1. K2ThCu2S4 (space group C2/m), at 4.5 GPa: PBEsol volume 20.5 Å³ per atom
2. rhombohedral GaTe (space group R-3m), under uniaxial strain of -0.75% in the [11-20] direction: rVV10 lowest optical phonon at the zone centre (negative if imaginary) 44.34 cm⁻¹
3. purple plague (AuAl2) (space group Fm-3m): optB88-vdW density of states within about 0.4 eV of the Fermi level 0.337 states/eV per atom
4. Mg3Zn3S2Se2Te2 (space group P1): r²SCAN+D3(BJ) mean electronic relative permittivity 5.409, long-wavelength refractive index (mean over directions) 2.326
5. orthorhombic In3AlSbP3 (space group Pmm2): GW (G0W0@r²SCAN) theoretical band gap 1.26 eV
6. rhombohedral Y5B (space group R-3m): HSE06 theoretical band gap 0.00 eV
7. MgMnPt2 (space group Pmmm), at 3 GPa: PBEsol+DMFT theoretical band gap 0.00 eV
8. tetragonal Mg2MoPt3 (space group P4/mmm): PBEsol elastic constant C33 246.3 GPa, elastic constant C44 99.92 GPa, Drude plasma energy (mean over directions) 5.700 eV, Drude plasma energy (in the basal plane) 6.203 eV, Drude plasma energy (along c) 4.531 eV, resistivity times mean free path, ρλ (mean over directions) 11.41 10⁻¹⁶ Ω m²